DFT results

Mg3ZnO4 (No. 8) by HSE06 => shortest interatomic distance 1.964 angstrom
CoCu3 (No. 12) by r2SCAN => shortest interatomic distance 2.485 angstrom
LaRhGe (No. 12) by r2SCAN => shortest interatomic distance 2.449 angstrom
Nb2W8Mo (C2/m) by r2SCAN => shortest interatomic distance 2.723 angstrom
La3NPSb (No. 11) by r2SCAN => shortest interatomic distance 2.237 angstrom
Ba8CuGa2 (No. 12) by r2SCAN => shortest interatomic distance 3.373 angstrom
Pb3SSeTe (No. 11) by HSE06 => shortest interatomic distance 2.655 angstrom
LiMgCl2Br (No. 11) by HSE06 => shortest interatomic distance 2.381 angstrom